DFT results

Calculations on Na2(NO3)Cl [P2/c] with r2SCAN+rVV10 yield a theoretical band gap of 3.70 eV.
Calculations on CaSiH6 [R-3m] with r2SCAN+rVV10 yield an average volume per atom of 8.5 Å³/atom.
With hybrid DFT (HSE06), we obtain for CsTl2TaSe4 [I-42m] a theoretical minimum vertical gap between the valence and conduction bands of 3.07 eV.
With hybrid DFT (HSE06), we obtain for Bi2Br3Cl3 [P3] a theoretical minimum vertical gap between the valence and conduction bands of 4.21 eV.
Calculations on Rb2GeS3 [C2/m] with DFT (r2SCAN) yield a formation enthalpy of -1.01 eV per atom.
Calculations on BaCuBi3 [Pm-3m] with r2SCAN+rVV10 yield a formation enthalpy of -0.26 eV per atom.
Calculations on CaTaO2N [Cc] with DFT (r2SCAN) yield a theoretical density of 7.32 g/cm³ and an E_coh per atom of 6.71 eV per atom.
With DFT (r2SCAN), we obtain for Ti3Mo2Ga3H [P63/mcm] (remark: the magnetic order is undecided) a maximum on-site magnetic moment of 0.12 μB, a magnetisation μ0M of 0.05 T, a Fermi-level spin polarization magnitude of 14 % and a min(E_non-FM) − EFM of 2 meV per magnetic atom.